Computed values

At the HSE06 hybrid DFT level, CrBaCsN3 (Cmce) shows a computed band gap of 1.63 eV.